DFT results

Within PBEsol, MnZnGa4O8 (space group F-43m, No. 216) is found to have a maximum site-projected spin moment of 4.357 Bohr magnetons and a ZnGa2O4–MnGa2O4 mixing energy (Fd-3m endmembers as reference) of 0.276 meV per atom.
Within vdW-DF-cx, the (010) La3Pd2Sn4 surface (space group C2/m, No. 12) (9.4 Å film) is found to have an E_vac − EF of 3.34 eV.
Within vdW-DF-cx, the point defect Cl(S) (site 2 of 2) in BaHf4S8 (space group R-3m, No. 166) (1 in 16) (remark: doubtful: it includes the strain energy of another functional's geometry) is found to have a substitution energy of 0.45 eV.
Within SevenNet-l3i5 (machine-learned potential), the neutral point defect V(Zn) (site 3 of 6) in Zn6S5Se (space group P1, No. 1) (36-atom cell, from the pure elements) is found to have an E_f of 3.84 eV.
The (11-20) surface of BeCdSSe (space group P3m1) (13.3 Å film) was studied in mTASK, where its EA equals 2.27 eV.
Within HSE12s, Pb substituting for Ag (site 3 of 3) in Ca2Ag4ZnAl3 (space group P-4m2) (1 in 16) is found to have an electronic density of states near the Fermi level (within about 0.4 eV) of 0.413 states/eV per atom.
the (100) ThCr2Si2-type RbCo2Se2 surface (space group I4/mmm, No. 139) (7.6 Å film) was studied in HSE06 (remark: doubtful: it includes the strain energy of another functional's geometry), where its surface formation energy equals 0.58 J/m2.
Y substituting for Ca in RbCaH3 (space group Pm-3m) (25% Y) was studied in HLE17 (remark: doubtful), where its total magnetization of the cell equals 1 Bohr magnetons.